{"formula": "(111) surface of germanium with every outermost atom terminated by a single hydrogen atom", "case": "etch step (*Ge)SiH2(OH) + HF(g) + H2O(g) → *GeH + H2O(g) + SiH2F(OH)(g) (HF breaking the last Si-Ge back bond, with H2O as the proton's relay), 1.25 nm² cell", "xc": "HSE06-D3(BJ)//r2SCAN+rVV10 with a ωB97M-V cluster correction", "remark": "not checked against measurements", "co-adsorption energy of both molecules before reaction (negative if bound) [eV]": -0.86, "reaction energy (from the separated reactants to the separated products) [eV]": -1.10, "reaction energy (from the separated reactants to the adsorbed products, before desorption) [eV]": -1.57, "desorption energy of both gaseous products [eV]": 0.47}
{"formula": "hydroxylated α-cristobalite SiO2(101) with 4.9 single silanols per nm²", "case": "reaction O-WCl4* + H2O + H2O → O-WCl3(OH)* + HCl + H2O (co-reactant's ligand exchange; following O-H* + WCl5 → O-WCl4* + HCl; the grafted W is bonded to one O and one OH of the surface), 1.63 nm² cell", "xc": "HSE06-D3(BJ)//r2SCAN+rVV10 with a ωB97M-V cluster correction", "remark": "not checked against measurements", "co-adsorption energy of both molecules before reaction (negative if bound) [eV]": -2.07, "reaction energy (from the separated reactants to the separated products) [eV]": 0.07, "reaction energy (from the separated reactants to the adsorbed products, before desorption) [eV]": -0.76, "desorption energy of both gaseous products [eV]": 0.83}
{"formula": "β-Si3N4(0001) terminated with 6.0 NH2/nm² and 6.0 NH/nm²", "case": "etch step (*N)2TiF2 + HF(g) + H2O(g) → (*N)TiF3 + *NH + H2O(g) (HF breaking the Ti-N back bond, with H2O as the proton's relay; once the site has reacted with 1 HF; Ti in place of the reacting Si atom; the site also has a dative bond to *NH2), 1.50 nm² cell", "xc": "r2SCAN+rVV10", "remark": "not checked against measurements; a proton is already shared or passed in the adsorbed state", "co-adsorption energy of both molecules before reaction (negative if bound) [eV]": -1.49}